Computed values

When the recoil ejection of TiO from the surface of initially bare TiN(100), then modified (added O: 8.4 per nm²) (kick along the outward normal to the group TiO as a whole with ligands that it shared with its neighbours, which has 5 Ti-N and 1 O-Ti bonds to the surface and whose Ti lies 1.80 Å below the highest atom, 0.71 nm² cell at 0 K, one trajectory after a recoil of 13.85 eV) is calculated with r²SCAN molecular dynamics, the maximum restoring force on TiO is 6.32 eV/Å, the upward displacement of the TiO at maximum restoring force is 1.05 Å, the off-normal angle of the TiO trajectory as it gets clear of the surface is 50 deg, the translational kinetic energy of TiO parallel to the surface at the moment of escape is 1.10 eV, the rovibrational kinetic energy of TiO as it clears the surface is 0.14 eV and the lattice kinetic energy as the departing TiO clears the slab is 1.81 eV.